1. reaction Ru(dmbd)(CO)3* → Ru(CO)3* + dmbd* on Ru(0001) precovered with 1.3 dmbd per nm², 1.59 nm² cell, dmbd: 2,3-dimethylbutadiene: harmonic transition-state theory on r2SCAN+rVV10//rev-vdW-DF2 (remark: the same calculation in rev-vdW-DF2 missed its lab check on clean surfaces' barriers; a lower path may have been missed; only an estimate, as no saddle converged; may be too fast, as any rise to the separated fragments isn't counted) log10 of the reactive sticking probability at 300 °C, assuming no blocking by the layer 0.0
2. neutral N atom interacting with a neutral V atom in vacuum, lowest-energy spin-unrestricted solution found: scalar-relativistic ωB97M-V (remark: unlike r2SCAN's) N_α − N_β at R = 0.45 Å 0.00
3. reaction cyclo[CH(SiCl2)CHCHCHCH]* → (Cp)* + SiCl2* on Sc/Si-terminated ScSi(010) (axes c < a < b): r2SCAN+rVV10//rev-vdW-DF2 (remark: the same calculation in rev-vdW-DF2 missed its lab check; the program warned about an electronic state; the saddle is mainly another motion than the bond's breaking; further bonds break past the saddle) energy barrier for the surface reaction from the adsorbed initial state 0.45 eV
4. aqueous reaction with reactants Si(NH2)3(NHSiH3) and H2O and products NH3 and Si(OH)(NH2)2(NHSiH3), 1 M in pure H2O, no dissociation, no explicit solvent waters: ωB97M-V/C-PCM//B3LYP-D4 (remark: checked against only a few measurements) ΔG_rxn at 25 °C -55.9 kJ mol⁻¹
5. alpha-Al2O3 (space group R-3c), interstitial Ir, net spin 0 μB at charge +3 and 1 μB at charge +2, in a metastable form at charge +3: HISS (remark: the same atoms are lower as another defect; this method missed its lab check) transition level ε(3+/2+) measured from the VBM 4.83 eV, transition level ε(3+/2+) measured down from the CBM 4.61 eV
6. clean TiN(100), MoCl5 adsorbed on a full inhibitor layer of pyridine (bound by pyridine → C5H4N* + ½ H2; 4.5 per nm²), cell footprint 1.78 nm²: transition-state theory on r2SCAN+rVV10 (remark: not checked against measurements; each molecule is taken to wait as the bound ion; its electronic state is in doubt; the adsorbed precursor is ionized, so this holds only at about one per cell; with estimated vibrations) Arrhenius activation energy of molecular desorption at 400 °C 2.37 eV, log10 of the pre-exponential for desorption of the adsorbed molecule without reaction, in s⁻¹, at 400 °C 16.8, log10(k_des/s⁻¹) for molecular desorption at 250 °C -6.1, log10(k_des/s⁻¹) for molecular desorption at 400 °C -0.9, log10(k_des/s⁻¹) for molecular desorption at 550 °C 2.3
7. Ga in place of one Ta atom 4.2 Å below the Si-terminated TaSi2(10-12) surface: rev-vdW-DF2 vertical position of Ga above the clean surface's outermost atoms -3.92 Å, Ga off-centering distance 0.52 Å, d_min(Ga–Si) 2.55 Å, d_min(Ga–Ta) 2.81 Å, Bader charge on Ga 0.20 e, max. host atom displacement 0.30 Å
8. the reaction MoO((CH3)3CN)* → Mo((CH3)3CN)* + O* on Mo(110): rev-vdW-DF2 (remark: this method puts whole depositions too far uphill; a ligand is bound by another atom than usual; a bond is so stretched that an adsorbate may be little more than its pieces) surface reaction energy ΔE, each adsorbate in its own cell -0.10 eV